First-principles data

oxygen vacancy (V_O) close to the interface between amorphous Al2O3 and amorphous In3GaZn2O8, 1.4 Å from interface 2 in a-Al2O3, coordinated by 3 Al by HSE (remark: one site in one model; one charge is only metastable; a nearby site is lower; a lower state of another sort isn't counted; includes a wider rearrangement of the stack; a lower structure may be missing; this method missed its lab check) → +2/0 CTL referenced to the VBM of amorphous In3GaZn2O8 2.89 eV, trap level (+2/0) below EC of a-In3GaZn2O8 -0.63 eV, +2/0 CTL referenced to the VBM of amorphous Al2O3 3.33 eV, trap level (+2/0) below EC of a-Al2O3 2.10 eV
oxygen vacancy (V_O) close to the interface between amorphous HfO2 and amorphous In3GaZn2O8, 2.9 Å from interface 1 in a-In3GaZn2O8, coordinated by 2 Ga and 2 In by HISS (remark: one site in one model; the glass itself may hold the carrier; includes a wider rearrangement of the stack; not converged with the cell's size; a lower structure may be missing; the same calculation in HSE06 missed its lab check) → +2/0 CTL referenced to the VBM of amorphous In3GaZn2O8 3.14 eV